Computed values

Crystal  Symmetry  Case  Theory  Heat of solution of Ag [eV]  Heat of solution of Ag at saturation [eV]  Change of volume by one atom of Ag [Å³]
FeB-type TiSi  Pnma  isolated Ag solute atom  DFT-r2SCAN  2.00  2.00  8.2
monoclinic FeGe  -  isolated Ag solute atom  DFT-r2SCAN  0.81  0.81  4.2
Ga2Ti5N3  R-3m  dilute Ag solute  DFT-r2SCAN  0.65  0.65  3.2
Co8Ga  I4/mmm  isolated Ag solute atom  DFT-r2SCAN  1.33  1.33  3.6
InSnSb  P3m1  isolated Ag solute atom  r2SCAN+rVV10  0.10  0.10  -9.8
Ti4MoC4  I4/m  dilute Ag solute  DFT-r2SCAN  2.63  2.63  2.9
Zr4AlC3  P6_3/mmc  isolated Ag solute atom  DFT-r2SCAN  0.69  0.69  1.2
MnCo8  I4/mmm  isolated Ag solute atom  DFT-r2SCAN  1.17  1.17  3.3
CrB-type WB  -  isolated Ag solute atom  DFT-r2SCAN  2.71  2.71  2.4